First-principles data

CaLaAg2As2 (P-3m1, No. 164) by PBEsol (remark: without LO-TO splitting) -> highest phonon wavenumber at q = 0 (without LO–TO splitting) 202 1/cm
SrPbS2O8 (P-3m1, No. 164) by r²SCAN (remark: without LO-TO splitting) -> highest phonon wavenumber at q = 0 (without LO–TO splitting) 1193 1/cm
Ga2InN2Sb (Cm) by r²SCAN (remark: without LO-TO splitting) -> highest phonon wavenumber at q = 0 (without LO–TO splitting) 594 1/cm
SrTaN2 (R-3m, No. 166) by HSE06 (remark: without LO-TO splitting) -> highest phonon wavenumber at q = 0 (without LO–TO splitting) 608 1/cm
Hg5S3SeTe (R3m, No. 160) by PBEsol (remark: without LO-TO splitting) -> highest phonon wavenumber at q = 0 (without LO–TO splitting) 268 1/cm
In3Ga5Se5S3 (P3m1, No. 156), (0001) in-plane biaxial strain of +1.5% by HSE06+D3(BJ) (remark: without LO-TO splitting) -> highest phonon wavenumber at q = 0 (without LO–TO splitting) 322 1/cm
Zn6SeTe5 (R3, No. 146) by Stillinger-Weber (force field) (remark: without LO-TO splitting) -> highest phonon wavenumber at q = 0 (without LO–TO splitting) 302 1/cm
TaIrCoNi (I-4m2), on the lattice of TaIrPtNi by r²SCAN (remark: without LO-TO splitting) -> highest phonon wavenumber at q = 0 (without LO–TO splitting) 183 1/cm
YGa2Si2 (P-3m1, No. 164) by PBEsol (remark: without LO-TO splitting) -> highest phonon wavenumber at q = 0 (without LO–TO splitting) 332 1/cm
Cs4TeSe (P4/mmm, No. 123) by vdW-DF-cx (remark: without LO-TO splitting) -> highest phonon wavenumber at q = 0 (without LO–TO splitting) 103 1/cm
SrCaO2 (P4/mmm), at 8 GPa by PBEsol (remark: without LO-TO splitting) -> highest phonon wavenumber at q = 0 (without LO–TO splitting) 412 1/cm
Ti2V3Pd (R-3m, No. 166), at the lattice parameters of Ti2V3Ni by MACE-MPA-0 (machine-learned potential) (remark: without LO-TO splitting) -> highest phonon wavenumber at q = 0 (without LO–TO splitting) 313 1/cm